Simulation summary

DD-r2SCAN gives a defect pair of a scandium atom occupying a silicon lattice site and a vacancy on the silicon sublattice (Sc_Si–V_Si) in 4H-silicon carbide (space group P63mc) (Si(k) and Si(k) sites, total magnetization 2 μ_B (q = -1) and 3 μ_B (q = -2), metastable structure at q = -2) (remark: the same atoms are lower as another defect; the spin is unsure; a lower electronic state was found; the pair isn't bound at some charges; the carrier changes its orbital on the way; one vibration describes it poorly; such barriers missed their lab check, and real ones can be far lower) a classical activation energy for electron capture at charge -1, from the CC diagram of 0.03 eV.